Calculated properties

compound	symmetry	theory	remark	result
FeRuBr6	Cm	r2SCAN+U+rVV10	-	electron occupation of the 3d subshell per iron atom 6.1; barycentre of the filled part of the Fe 3d band referenced to the valence band edge Ev -5.66 eV; electron occupation of the 4d subshell per ruthenium atom 6.7; barycentre of the filled part of the Ru 4d band referenced to the valence band edge Ev -2.90 eV; electron occupation of the 4p subshell per bromine atom 5.3; barycentre of the filled part of the Br 4p band referenced to the valence band edge Ev -2.73 eV
NbFePd4	Cmmm	DFT (r2SCAN)	metallic, and in good metals electrons carry most of the heat	K/μ 2.64; longitudinal elastic wave velocity (vl) 5.04 km/s; vt 2.53 km/s; mean acoustic wave velocity 2.84 km/s; Debye temperature (ΘD) 343 K; minimum lattice thermal conductivity 0.93 W/m-K
PdGeF6	P-31c	hybrid DFT (HSE06)	-	calculated Eg 4.32 eV
BaSb2	Pc	r2SCAN+rVV10	-	nearest-neighbour spacing d(Sb–Sb) 2.80 Å; dNN(Ba–Sb) 3.45 Å